{"compound": "C22H12N2O2S", "space_group": "P-1", "method": "DD-r2SCANH", "computed minimum vertical band gap [eV]": 2.507}
{"compound": "FrAgSnCl2F4", "space_group": "C2", "method": "HSE06", "computed minimum vertical band gap [eV]": 4.376}
{"compound": "Ag2CdSiSe4", "space_group": "I-42m", "method": "PBE0", "remark": "doubtful", "computed minimum vertical band gap [eV]": 2.093}
{"compound": "NaHg2GaO4", "space_group": "I-42m", "method": "HSE06", "computed minimum vertical band gap [eV]": 1.233, "hole eff. mass (directional harmonic avg.) [mₑ]": 0.637}
{"compound": "ReSTe", "space_group": "F-43m", "system": "+3% uniaxial strain along [110]", "method": "HSE06", "computed minimum vertical band gap [eV]": 0.924}
{"compound": "Pb4CdTe5", "space_group": "I4/mmm", "system": "+2% biaxial strain in the (001) plane", "method": "r2SCAN", "computed minimum vertical band gap [eV]": 1.173}
{"compound": "LiTaO3", "space_group": "Pnma", "system": "at 3 GPa", "method": "PBEsol0", "computed minimum vertical band gap [eV]": 4.969, "measured": "LiTaO3 (R3c) at ambient pressure: smallest direct gap = 4.9 eV (298 K)"}
{"compound": "Sn2SeTe", "system": "sheet", "method": "rMS-RPBEl", "computed minimum vertical band gap [eV]": 0.482}
{"compound": "TeO3", "space_group": "R-3c", "system": "-2.4% uniaxial strain along [0001]", "method": "HSE06", "computed minimum vertical band gap [eV]": 3.153, "hole eff. mass (directional harmonic avg.) [mₑ]": 3.373, "energy relative to the unstrained structure [meV atom⁻¹]": 4.672, "stress along the uniaxial loading direction (positive for tension) [GPa]": -5.248}
{"compound": "Ba3SrPb2O8", "space_group": "Amm2", "system": "on the lattice of Ba3SrSn2O8", "method": "HSE06", "computed minimum vertical band gap [eV]": 2.626}
{"compound": "distorted-rutile NbO2", "space_group": "I41/a", "method": "B1WC", "computed minimum vertical band gap [eV]": 1.644}
{"compound": "K2S3", "space_group": "Cmc21", "system": "+1.6% uniaxial strain along [100]", "method": "evGW0@r2SCAN", "computed minimum vertical band gap [eV]": 3.500}